Simulation summary

compound	symmetry	expt.	method	net magnetization [μ_B/atom]
V8Al7	P4_2/mnm	-	DFT-r2SCAN	0.00
Y2Co2Si2C	C2/m	-	DFT-r2SCAN	0.00
CrGe2F6	C2/c	-	r2SCAN+U+rVV10	0.00
Gd4FeO4Se4	C2/m	-	DFT-r2SCAN	0.00
CsFeF3	C2/c	CsFeF3 (6H hexagonal perovskite, P63/mmc): saturation moment per atom = 0.262 μB (4.2 K)	r2SCAN+U	0.27
Rb3Ni2Cl8	C2	-	r2SCAN+U+rVV10	0.00
ZrMnGe2	Pbam	-	DFT-r2SCAN	0.00
Ba2CeGaS5	Cmc2_1	-	r2SCAN+rVV10	0.00